- RuFeSi (Cmcm), (100) surface, 3.8 Å film: DFT-PBEsol net spin moment 0.7 μ_B/atom
- CuAuPt4 (No. 123), (110)-oriented surface, 5.9 Å film: EAM (force field) surface energy γ 2.0 J m-2
- InAgYCa (No. 216), V_Ag⁰ defect, 32-atom cell, from the pure elements: DFT-HSE06 (remark: doubtful: it includes the strain energy of another functional's geometry) formation energy 1.0 eV
- Ga2Ce (No. 191), (11-20)-oriented surface, 6.3 Å film: BLYP+SOC (remark: doubtful: it includes the strain energy of another functional's geometry) surface energy γ 0.8 J m-2